Compound, Space group, Theory, Remark, Result
hexagonal OsZn₂, #194, r²SCAN, -, maximum atomic magnetic moment μ_max 0.68 μ_B; μ_0M_s 0.21 T; magnitude of the spin polarization at the Fermi level 5 %; energy gain of the FM state over the most stable alternative spin configuration 4 meV per magnetic atom
monoclinic Ba₂Ti₁₃O₂₂, #9, r²SCAN+U, -, maximum atomic magnetic moment μ_max 0.66 μ_B; μ_0M_s 0.00 T
hexagonal Y₃Sc₂Sn₃, #193, r²SCAN, the magnetic order is undecided, maximum atomic magnetic moment μ_max 0.15 μ_B; μ_0M_s 0.04 T; magnitude of the spin polarization at the Fermi level 17 %; energy gain of the FM state over the most stable alternative spin configuration 1 meV per magnetic atom
cubic Sr₄Co₃IrO₁₂, #229, r²SCAN, -, maximum atomic magnetic moment μ_max 2.60 μ_B; μ_0M_s 0.62 T; magnitude of the spin polarization at the Fermi level 38 %; energy gain of the FM state over the most stable alternative spin configuration 23 meV per magnetic atom
orthorhombic TiFeCo, #74, r²SCAN, -, maximum atomic magnetic moment μ_max 2.56 μ_B; μ_0M_s 0.81 T; magnitude of the spin polarization at the Fermi level 40 %
α-VO(SO4), P4/n, r²SCAN+U, the magnetic order is undecided, maximum atomic magnetic moment μ_max 0.73 μ_B; μ_0M_s 0.15 T; energy gain of the FM state over the most stable alternative spin configuration 0.0 meV per magnetic atom
triclinic Y₇GeW₈O₃₂, #1, r²SCAN+U, -, maximum atomic magnetic moment μ_max 0.82 μ_B; μ_0M_s 0.00 T; energy gain of the FM state over the most stable alternative spin configuration -6.5 meV per magnetic atom
rhombohedral Sc₁₁V₈C₁₉, #160, r²SCAN, the magnetic order is undecided, maximum atomic magnetic moment μ_max 0.12 μ_B; μ_0M_s 0.01 T; magnitude of the spin polarization at the Fermi level 10 %; energy gain of the FM state over the most stable alternative spin configuration 1 meV per magnetic atom
tetragonal Sc₂IrO₆, #136, r²SCAN, -, maximum atomic magnetic moment μ_max 1.10 μ_B; μ_0M_s 0.00 T; energy gain of the FM state over the most stable alternative spin configuration -67 meV per magnetic atom
tetragonal Pt₂MnAl, #139, r²SCAN, -, maximum atomic magnetic moment μ_max 3.97 μ_B; μ_0M_s 0.88 T; magnitude of the spin polarization at the Fermi level 15 %; energy gain of the FM state over the most stable alternative spin configuration 53 meV per magnetic atom
hexagonal Co₃Ir₄, #176, r²SCAN, -, maximum atomic magnetic moment μ_max 2.04 μ_B; μ_0M_s 0.85 T; magnitude of the spin polarization at the Fermi level 3 %; energy gain of the FM state over the most stable alternative spin configuration 24 meV per magnetic atom
Sc3V6C8, R-3c, r²SCAN, the magnetic order is undecided, maximum atomic magnetic moment μ_max 0.18 μ_B; μ_0M_s 0.00 T; magnitude of the spin polarization at the Fermi level 0.00 %; energy gain of the FM state over the most stable alternative spin configuration -1 meV per magnetic atom
orthorhombic CaAlCrO₄, #62, r²SCAN, -, maximum atomic magnetic moment μ_max 2.39 μ_B; energy gain of the FM state over the most stable alternative spin configuration -32 meV per magnetic atom
SrTa2Ru3, P4/mmm, r²SCAN, -, maximum atomic magnetic moment μ_max 0.15 μ_B; μ_0M_s 0.00 T; magnitude of the spin polarization at the Fermi level 0.00 %; energy gain of the FM state over the most stable alternative spin configuration -8.6 meV per magnetic atom
trigonal Zr₃Ta₆PbSnC₇, #156, r²SCAN, the magnetic order is undecided, maximum atomic magnetic moment μ_max 0.07 μ_B; μ_0M_s 0.02 T; magnitude of the spin polarization at the Fermi level 9 %
orthorhombic Mn₄GeP, #62, r²SCAN, -, maximum atomic magnetic moment μ_max 3.79 μ_B; μ_0M_s 0.23 T; magnitude of the spin polarization at the Fermi level 29 %; energy gain of the FM state over the most stable alternative spin configuration -21 meV per magnetic atom